DFT results

## NbC [Fm-3m], Ta migration by the interstitial mechanism
r²SCAN results
Bader charge on Ta in the most stable configuration: 1.97 e
Ta magnetic moment in the lowest-energy configuration: 0 Bohr magnetons
relaxation volume in the lowest-energy state: 26.5 Å³
shortest Ta-C distance in the lowest-energy state: 2.17 Å

## bare Ta(110), surface Ta atom (bonded to 10 Ta, and to O and 2 C of the adsorbate; 0.1 Å above the adsorbate-free surface's top heavy atom) beside intact adsorbed acetylacetone (enol), coverage 0.81 per nm²
r²SCAN on r²SCAN+rVV10 geometries results
ground-state partial charge on Ta from Bader analysis: 0.58 e
Bader charge on core-ionised Ta, counting the hole's positive charge: -0.14 e